Calculated properties

With G₀W₀@r2SCAN + r2SCAN+rVV10 relaxation energies, we obtain for the W_i defect in α-molybdenum ditelluride (remark: a lower state may be missing; spin-orbit coupling matters here, and is left out; less sure for a partly filled d or f shell; a charge may not be stable; not converged with the cell's size; not checked against measurements) a (+1/+2) double donor level above the valence band of 0.07 eV.
Calculations on Re on Nb's site in ferroelectric LiNbO3 (R3c) with r2SCAN with HSE06 band edges (remark: spin-orbit coupling matters here, and is left out; less sure for a partly filled d or f shell; a charge may not be stable; the host's gap is unsure) yield a (+1/+2) double donor level above the valence band of 3.04 eV, a (+1/+2) double donor level below the conduction band of 1.99 eV, a (0/+1) donor level above the valence band of 3.27 eV, a (0/+1) donor level below the conduction band of 1.76 eV, a (−1/0) acceptor level above the valence band of 3.46 eV and a (−1/0) acceptor level below the conduction band of 1.58 eV.